First-principles data

Q: What does HSE06 hybrid DFT give for Mg2CdNi3Zn2 [Immm, no. 71] (keeping the Mg2CdPd3Zn2 lattice)?
A: The density of states within about 0.2 eV of the Fermi energy is 0.245 states/eV per atom.

Q: What does rev-vdW-DF2 give for CoC2N2S2 [C2/m, no. 12] (at 2 GPa)?
A: The magnetization M is 0.1 μB/atom.